Computed values

At the r²SCAN50 level, LaCmBr3Cl3 (P-6) (-3% uniaxial deformation along [11-20]) shows a calculated band gap of 7.8 eV.